DFT results

Task: estimate the r2SCAN+rVV10 result for P42/mnm IrO2(100) on P42/mnm RuO2(100), fit 4.
Answer: interfacial work of separation 4.79 J/m^2, minimum interfacial distance 1.93 Å and ΔΦ (film relative to the substrate) 0.330 eV

Task: estimate the r2SCAN+rVV10 result for rhombohedral Bi(0001) on L12 CuAu3(110).
Answer: interfacial work of separation 1.26 J/m^2, minimum interfacial distance 2.86 Å and ΔΦ (film relative to the substrate) -0.874 eV